Calculated properties

| Crystal | Symmetry | System | Method | Remark | Result |
|---|---|---|---|---|---|
| fluorite-type CoSi2 | Fm-3m | Au migration by the vacancy mechanism, path: the lowest for long-range travel, on Co's site, paired with a vacancy of Co | DFT-r2SCAN | not checked against measurements | barrier height for migration 2.51 eV; pressure derivative of the migration barrier, dE_m/dP 4.7 Å^3; biaxial strain sensitivity of the activation energy for migration, (001) plane, tension positive, signed minimum over orientations -81 meV/%; strain derivative of the migration barrier for biaxial strain in the (001) plane (tensile positive), maximum over orientations 22 meV/%; min. dE_m/dε over orientations (uniaxial stress ∥ [100], tensile ε > 0) -57 meV/%; largest (most positive) strain coefficient of the migration energy among orientations, under uniaxial tension along [100] 7 meV/% |
| wet-etch step in which aqueous F⁻ breaks the Ge-H bond of the germanium model cluster GeH(GeH3)(OH)-H | - | 3 further explicit waters, etchant at 1 mol/L, associative path | ωB97M-V/SMD//B3LYP-D4 | this method missed its lab check | electronic energy of the pre-reaction complex with respect to the separated reactants -38.4 kJ mol⁻¹; electronic energy of the first transition state (Ge-F bond formation) relative to the separated reactants 37.3 kJ mol⁻¹; relative electronic energy of the first intermediate (adduct, separated reactants = 0) -3.7 kJ mol⁻¹; electronic energy of the second intermediate (bond cleaved, new group on the central atom) relative to the separated reactants 82.6 kJ mol⁻¹; ΔE(TS3, H transfer) relative to isolated reactants 89.4 kJ mol⁻¹; electronic energy of the product complex relative to the isolated reactants -19.7 kJ mol⁻¹ |
| a-In–Ga–Zn–O with cation ratio In:Ga:Zn = 2:1:1 | - | H on metal at an O vacancy holding two H (charge 0) | DFT-r2SCAN | such values missed their lab check, which had only other elements; a learned potential made the glass; some sites include a lasting rearrangement of the glass | unsigned quadrupolar coupling C_Q of the ²H nucleus, average of 12 sites 0.059 MHz; smallest ²H NMR quadrupolar coupling magnitude C_Q in a set of 12 sites 0.026 MHz; upper end of the range of ²H C_Q magnitudes at 12 sites 0.089 MHz; 1σ spread in the magnitude of C_Q(²H) across 12 sites 0.022 MHz |
| fluorinated monoclinic-phase HfO2(001), 7.6 bridging F per nm², after adsorbing 7.6 HF per nm² | - | 1.05 nm² cell | r2SCAN+rVV10 | a rebuilt layer, which a real surface needn't reach; the starting surface has a lower form | initial mean Bader charge of surface Hf later bonded to 1 added F 2.76 e; mean net atomic charge (Bader) after modification, surface Hf with 1 added F neighbors 2.81 e; mean bond length before surface modification of the Hf–F and Hf–O backbonds that stay unbroken (surface Hf that binds 1 of the added F atoms) 2.138 Å; mean bond distance ⟨r⟩ after surface treatment for the surviving backbonds to F and O of a surface Hf atom with 1 newly attached F 2.165 Å |
| a-InGaO (In:Ga = 2:1) | - | O atom (bonded to 2 In and 2 Ga at 1.90 to 2.46 Å), defect-free, quenched sample 2 | LAK on r2SCAN geometries | such values missed their lab check; a learned potential made the glass | ¹⁷O C_Q -3.84 MHz |
| AlH3(N(CH3)3) adsorbed on Cu(111) | - | - | r2SCAN+rVV10//rev-vdW-DF2 | the same calculation in rev-vdW-DF2 missed its lab check on binding energies | harmonic free energy of adsorption at 10 Pa and 200 °C -0.72 eV; harmonic free energy of adsorption at 10 Pa and 300 °C -0.46 eV; harmonic free energy of adsorption at 10 Pa and 400 °C -0.21 eV |
| amorphous SiO2 with 4.1 OH per nm² | - | reaction O-H* + MoCl5 → O-MoCl4* + HCl at a full inhibitor layer of (tert-butyl)(dimethylamino)dimethylsilane (bound by SiMe2(tBu)(NMe2) + H* → SiC6H15* + C2H7N; 2.1 per nm²), 1.45 nm² cell, gas at 10 Pa | transition-state theory on optB88-vdW//r2SCAN+rVV10 | not checked against measurements; one patch of a glass that a learned potential made; the slab has a lower form; with estimated vibrations | Arrhenius activation energy Ea with the adsorbed state as initial state, T = 400 °C 1.41 eV; log10 of the surface reaction rate constant relative to the adsorbed state, k in s⁻¹, T = 400 °C 0.8; log10 of the back-reaction rate constant in s⁻¹ at 400 °C 8.0; log10 of the fraction of impinging molecules that react at 400 °C -9.7 |
| amorphous In-Ga-Zn oxide (In:Ga:Zn = 2:1:3) | - | In atom (bonded to 6 O; 3.78 Å from the defect) at interstitial H (charge -1; as a hydroxyl; nearest metals In at 2.5 Å, Zn at 2.7 Å, In at 2.8 Å, In at 2.8 Å and In at 3.1 Å) | HSE06 on r2SCAN geometries | such values missed their lab check, which had only other elements; a learned potential made the glass; it may ionize in a larger cell; metals trap two of the electrons, and in HSE06 such forms are almost never as stable as charge +1; includes a lasting rearrangement of the glass | C_Q(¹¹⁵In) -185 MHz |
| Cl on O's site in amorphous In-Ga oxide (In:Ga = 3:1) | - | at an O site originally bonded to Ga at 1.97 Å, In at 2.12 Å, In at 2.19 Å, In at 2.32 Å, Fermi level at the conduction band minimum, against ½Cl2 and ½O2 | DD-PBE0 | a learned potential made the glass; not checked against measurements; one site in one model; includes a lasting rearrangement of the glass | energy of formation for charge state -1 3.14 eV |
| the aqueous cleavage of the Si-Cl bond of SiCl3-Cl by acid hydrolysis with H3O⁺ | - | 3 further explicit waters, etchant at 1 mol/L, associative path | ωB97M-V/SMD//B3LYP-D4 | this method missed its lab check; the change with temperature is unreliable; probably too high, as the hydronium must stay beside the bond | activation free energy at 80 °C (largest rise from the reactants or any earlier minimum) 91.8 kJ mol⁻¹; common logarithm of the transition-state theory (TST) rate per bond per second in 1 molar etchant at 80 °C -0.7; activation free energy at 160 °C (largest rise from the reactants or any earlier minimum) 108.5 kJ mol⁻¹; common logarithm of the transition-state theory (TST) rate per bond per second in 1 molar etchant at 160 °C -0.1 |
| amorphous In-Ga-Zn oxide (In:Ga:Zn = 2:2:1) | - | In atom (bonded to 5 O; to 6 O without the defect; 3.29 Å from the defect) at interstitial H (charge -1; as a hydroxyl; nearest metals Ga at 2.4 Å, Zn at 2.4 Å, Ga at 2.6 Å, In at 2.8 Å and Zn at 2.9 Å) | HSE06 on r2SCAN geometries | such values missed their lab check, which had only other elements; a learned potential made the glass; it may ionize in a larger cell; metals trap two of the electrons, and in HSE06 such forms are almost never as stable as charge +1 | C_Q(¹¹⁵In) 289 MHz |
| bare Ru(0001) surface | - | reaction [CHO2]* + HfCl4 → Cl* + [CHO2]HfCl3* at a full inhibitor layer of HCOOH (bound by HCOOH → CHO2* + ½ H2; 7.6 per nm²), 1.57 nm² cell | r2SCAN+rVV10 | not checked against measurements | reaction energy to the adsorbed products, relative to the separated reactants -1.22 eV |
| one Sr atom on free-standing graphene with a divacancy | - | where it lands, in a periodic sheet of 70 atoms | r2SCAN+rVV10 | - | Φ (atom side) 2.73 eV |
| HF-mediated splitting of the Hf–O bond in the HfF3-OSi(OH)3 cluster model of hafnium silicate in aqueous media | - | 3 further explicit waters, etchant at 1 mol/L, a path on which the metal first binds the new group | ωB97M-V/SMD//B3LYP-D4 | this method missed its lab check; in ωB97M-V/SMD it lies below a neighboring minimum, so is no barrier from that side; includes the metal's uptake of water; the metal may hold too few waters; forms with a further bridge, which can be much lower, were left out | ΔG of TS2 vs. separated reactants (H transfer, 25 °C) -45.0 kJ mol⁻¹; free energy of the H-transfer transition state TS3 relative to the isolated reactants at 25 °C -84.5 kJ mol⁻¹ |
| Ni(Me-amd) adsorbed on Al/Ni-terminated NiAl(110) precovered with 4.3 CN per nm² | - | 0.94 nm² cell, Me-amd: N,N'-dimethylacetamidinate | RPBE//rev-vdW-DF2 | the same calculation in rev-vdW-DF2 missed its lab check on clean surfaces; the surface itself rearranges; the search may have missed a lower arrangement of the layer | reaction energy to form it from solid nickel and gaseous CH4, NH3 and H2 5.08 eV; change in adsorption energy relative to the clean surface (positive = weaker binding) -0.47 eV |
| Ge | - | substitutional ruthenium (Ru_Ge), neutral | HSE06 (partly with r2SCAN force constants) + T-matrix and Boltzmann transport | the same calculation in r2SCAN missed its lab check; from a small supercell, whose images affect the defect strongly | defect density threshold for 10% suppression of κph at T = 300 K 2.7e+19 cm^-3; defect density threshold for 50% suppression of κph at T = 300 K 6.5e+20 cm^-3 |
| Al on Si's site in a stack of amorphous SiO2 between TiN(001) electrodes with 1.7 more O per nm² | - | 10.4 Å from the electrode's outer plane at interface 2, in the amorphous SiO2, at a site bonded to 4 O, 8.6×10¹³ per cm² | DFT-r2SCAN | one site in one model | defect charge q for the Fermi level at that of the electrode -1 e; defect-induced gain in Bader electrons of the electrode -0.48; qB(Al), the net Bader charge 2.60 e; shortest bond distance from the Al atom, to a neighboring O 1.72 Å |
| non-crystalline InGaZnO4 | - | Zn atom (neighbours O at 1.88, 1.94 and 1.97 Å; nearest metal Zn at 2.95 Å; 2.09 Å from the defect) at an O vacancy (charge +1; the missing O was bonded to 1 In, 1 Ga and 1 Zn; nearest metals In at 1.9 Å, Zn at 2.1 Å, Ga at 2.3 Å, In at 3.0 Å and In at 3.4 Å) | HSE06 on r2SCAN geometries | a learned potential made the glass; it may ionize in a larger cell; this form is never the stable one in HSE06 | local s spin magnetization inside the PAW sphere 0.023 electrons; p-electron spin moment of the atom within its PAW sphere 0.025 electrons; local d spin magnetization in the PAW sphere 0.009 electrons |
| Si | - | hydrogen–selenium complex (H_i–Se_Si), charge 0, C3v symmetry, local vibrational mode: the 2nd highest of 2, a bend or wag of H across its bond to Si, 2-fold degenerate | HSE06 at r2SCAN's lattice | - | harmonic wavenumber for a supercell of 64 lattice sites with single-k-point sampling 834 cm-1 |
| tetragonal Zr2Si | I4/mcm | - | RPBE | not checked against measurements | energy of formation of a Schottky defect per formula unit in the dilute limit 9.35 eV; E_f of an antisite pair at infinite separation 5.49 eV; Zr Frenkel defect formation energy per pair, non-interacting limit 9.56 eV; Si Frenkel defect formation energy per pair, non-interacting limit 6.03 eV |
| bare Mo(110) surface | - | Mo(CO)6 adsorbed on a full inhibitor layer of butylphosphonic acid (bound by BuPO3H2 → PC4H10O3* + ½ H2; 5.9 per nm²), less one molecule per cell,, 1.54 nm² cell, gas at 10 Pa | transition-state theory on optB88-vdW//r2SCAN+rVV10 | not checked against measurements; the reference layer relaxed to a lower form; with estimated vibrations | base-10 logarithm of the equilibrium fractional coverage of the intact adsorbate at 250 °C, without reactions -7.7 |
| H diffusion from a deeper to a shallower site at Co/Si-terminated CoSi(100) | - | the most weakly bound atom of an adsorbed layer of 10.3 H atoms/nm² (8 per cell), with the others left on the surface, from its most stable site up to 2.15 Å deep to that on the surface, no tunneling | r2SCAN+rVV10 + harmonic transition-state theory on rescaled rev-vdW-DF2 geometries and vibrations | not checked against measurements; the slab may have a lower magnetic state; metastable, as a structure with two adatoms bonded lies lower; rough, as the saddle is mainly a motion of other atoms; almost no barrier, so only a formal rate | log₁₀(k/s⁻¹) at 200 °C 13.0; log₁₀(k/s⁻¹) at 300 °C 13.1; log₁₀(k/s⁻¹) at 400 °C 13.1 |
| free-standing Al2O3(-201) (θ parent phase, C2/m, thickness of 2 cation layers) | - | indexed on a 11.8 × 2.9 × 5.6 Å cell, bare | HSE06 on r2SCAN+rVV10 geometries | not checked against measurements; the film left that phase as it relaxed, and what it became depends on the search | surface excess energy per unit area relative to the parent crystal, averaged over both sides 0.881 J/m^2; energy relative to the bulk α (corundum, R-3c) phase 610.2 meV per cation; absolute vacuum-level difference between the two surfaces 1.68 eV |
| Ga⁻ + CF3 channel in DEA to Ga(CF3) in the gas phase | - | - | PBE0-D3(BJ)//ωB97X-D3(BJ) | not checked against measurements; an atom's spin-orbit lowering may be too small | thermochemical onset at 0 K 2.30 eV |